AuPdNb [#44]; phonons alone in PBEsol, at 300 K; electron mean free path at 300 K 7.3 nm
ordered Cd₀.₂Zn₀.₈S [#156]; r²SCAN; magnetic moment per atom 0.00 μB per atom
BAsO₃ [#4]; r2SCAN, of the electrons alone, at long wavelengths; refractive index (RI) 1.671; Δn 0.192
barium bromide chloride [#216]; HSE06; calculated minimum vertical gap between the valence and conduction bands 6.41 eV
Ni3Cd2S2 [R-3m]; PBEsol; resistivity of a square wire of width 8 nm at 300 K 26.7 uOhm cm
MgMnCl6 [R3]; r2SCAN+rVV10; effective hole mass m_h* along the direction of largest mass 7.84 m_0; splitting between the top two valence bands at the VBM 0.09 eV; closest approach in energy of the next band to the lowest conduction band in the vicinity of the CBM 0.02 eV; smallest energy separation to the next band among states near the valence band maximum 0.01 eV
Ga4GeSiS4 [R3m]; r2SCAN+D4; mean atomic volume 21.7 Å³ per atom
Ti₂CF₂ [#166]; r2SCAN+rVV10; −Re(ε)/Im(ε) at a wavelength of 633 nm 0.00; reflectance (633 nm) 33 %; 633 nm reflectivity contrast between light polarizations 4 points
TiYO₂N [#194]; the Bethe-Salpeter equation (on r2SCAN's bands); lowest singlet exciton binding energy from the Bethe–Salpeter equation 0.216 eV; singlet–triplet exchange splitting of the lowest exciton 9.2 meV
ZrBi₂Cs₂O₆ [#166]; r²SCAN (remark: without LO-TO splitting); highest Γ-point phonon frequency 655 cm^-1
NiAs-type SnAu; isotropic Eliashberg theory in r2SCAN; superconducting transition temperature from isotropic Eliashberg theory 0.7 K [experiment: superconducting temperature 1.25 K (B8_1)]
CeCl₂F₆ [#8]; r2SCAN+rVV10; density 3.76 g/cm3; energy relative to competing phases 105 meV per atom; cohesive energy 3.73 eV/atom
OsRuB₂ [#44]; r²SCAN; density 12.67 g/cm3; energy relative to competing phases 85 meV per atom; cohesive energy 6.89 eV/atom; DOS(E_F) 0.56 per eV per atom
ScCdAgI₆ [#1]; r2SCAN+rVV10; mean atomic volume 36.0 Å³ per atom
TiCu₃NaSe₄ [#215], temperature: 600, doping: 21; r2SCAN's bands with HSE06's correction to the gap (with spin-orbit coupling); calculated signed energy gap E_g including SOC (negative for overlapping bands) 2.37 eV
vanadyl hydroxide [#15]; r2SCAN+rVV10; formation energy from the elements -1.87 eV/atom
Ca2Lu5As5 [I4/mmm]; r²SCAN; formation energy from the elements -1.38 eV/atom
LiKTe [#187]; DD-RSH-CAM with spin-orbit coupling; calculated energy by which the lowest direct gap exceeds the band gap with the DD-RSH-CAM functional 0.14 eV
KI2O5F [Pc]; r2SCAN+rVV10; lowest optical phonon frequency ω_opt(Γ) 48 cm^-1; highest zone-centre vibrational frequency including the LO shift 875 cm^-1; average frequency of the IR-active modes 101 cm^-1
CsAgI2 [Cmcm]; r2SCAN+rVV10; formation energy from the elements -1.03 eV/atom
BaCaLaH7 [P3m1]; r²SCAN; calculated minimum vertical gap between the valence and conduction bands 2.34 eV
orthorhombic potassium dihydrogen arsenate; r2SCAN+rVV10; magnetic moment per atom 0.00 μB per atom
PaLuO₄ [#123]; r²SCAN (remark: without LO-TO splitting); highest Γ-point phonon frequency 638 cm^-1
AlPdLi₂ [#216]; r²SCAN; formation energy from the elements -0.51 eV/atom